Simulation summary

1. TiN (100), bare, Mo(CO)6 adsorbed on a full inhibitor layer of ethanethiol (bound by EtSH → C2H5S* + ½ H2; 5.0 per nm²), less one molecule per cell,, supercell area of 1.78 nm²: r²SCAN+rVV10 (remark: not checked against measurements) molecular adsorption energy (negative if bound) -0.72 eV
2. amorphous HfO2 with 6.7 OH per nm², reaction O-[C3H9Si]* + Y(MeCp)3 → O-Y(MeCp)2* + [C3H9Si]MeCp (Y(MeCp)3 = tris(methylcyclopentadienyl)yttrium) at a full inhibitor layer of (dimethylamino)trimethylsilane (bound by SiMe3(NMe2) + H* → SiC3H9* + C2H7N; 2.5 per nm²), 1.19 nm² cell, gas at 10 Pa: transition-state theory on rev-vdW-DF2//r²SCAN+rVV10 (remark: not checked against measurements; from a constrained structure, not a true saddle; one patch of a glass that a learned potential made; the final products' energy is unknown; with estimated vibrations) log10 of the net rate per site in s⁻¹, ignoring competing reactions (150 °C) -39.5, log10 of the net rate per site in s⁻¹, ignoring competing reactions (250 °C) -32.6, log10 of the net rate per site in s⁻¹, ignoring competing reactions (350 °C) -27.9
3. bare Cu(111), reaction HfCp2Me2 → HfC11H13* + CH3* (HfCp2Me2 = bis(cyclopentadienyl)dimethylhafnium) at a full inhibitor layer of acetylacetone (enol) (bound by Hacac → C5H7O2* + ½ H2; 2.7 per nm²), less one molecule per cell,, 1.48 nm² cell: optB88-vdW//r²SCAN+rVV10 (remark: not checked against measurements; the inhibitors move aside, over an unknown barrier) reaction energy (from the separated reactants to the adsorbed products) -0.47 eV
4. clean W(110), reaction Hf(MeCp)2Me2 → Hf(MeCp)Me2* + MeCp* (Hf(MeCp)2Me2 = dimethylbis(methylcyclopentadienyl)hafnium) at a full inhibitor layer of acetic acid (bound by AcOH → C2H3O2* + ½ H2; 7.4 per nm²), less one molecule per cell,, 1.48 nm² supercell, gas pressure 10 Pa: transition-state theory on rev-vdW-DF2//r²SCAN+rVV10 (remark: not checked against measurements; a surface atom is drawn up, over an unknown barrier; from a constrained structure, not a true saddle; its electronic state is in doubt; the inhibitors move aside, over an unknown barrier; with estimated vibrations) log10 of the rate constant of the reaction from the adsorbed state in s⁻¹ (250 °C) -50.8
5. Si(100)-(2×1), with one H on each dimer atom, carrying the product of Si-H* + MoO2Cl2 → Si-MoO2Cl* + HCl (with one of its O inserted into a bond of the surface), reaction MoOCl(μ-O)* + H2 → MoHCl(OH)(μ-O)*, 1.18 nm² cell: r²SCAN+rVV10 (remark: not checked against measurements; a structure isn't fully relaxed; the path runs on past a lower product; the path was followed in a higher electronic state; the precursor's own reaction is doubtful) reaction energy (from the separated reactants to the adsorbed products) -0.31 eV
6. clean Ru(0001), reaction Hf(NMe2)4 → C8H23HfN4* + H* (by C-H scission; Hf(NMe2)4 = tetrakis(dimethylamido)hafnium) at a full inhibitor layer of CF3C2H4SH (bound by CF3C2H4SH → C3H4SF3* + ½ H2; 5.7 per nm²), less one molecule per cell,, 1.57 nm² supercell, gas pressure 10 Pa: transition-state theory on r²SCAN+rVV10 (remark: not checked against measurements; a product has no bond to the surface, and might desorb; an unconfirmed saddle; the reference layer relaxed to a lower form; with estimated vibrations) log10 of the reverse rate constant in s⁻¹ (250 °C) 4.6
7. amorphous SiO2 with 4.1 OH per 100 Å² of surface, reaction C5H10F3OSi* + H* → C5H11F3OSi at a full inhibitor layer of (dimethylamino)dimethyl(3,3,3-trifluoropropyl)silane (bound by SiMe2(C2H4CF3)(NMe2) + H* → SiC5H10F3* + C2H7N; 2.1 per nm²), supercell area of 1.45 nm²: transition-state theory on HSE06-D3(BJ)//r²SCAN+rVV10 (remark: r2SCAN+rVV10 missed its lab check on layers' densities and losses; one patch of a glass that a learned potential made; the reference surface relaxed to a lower form; the slab has a lower form) Arrhenius activation energy of desorption of the gaseous product (250 °C) 0.77 eV, log10 of the rate constant of desorption of the gaseous product in s⁻¹ (250 °C) 10.4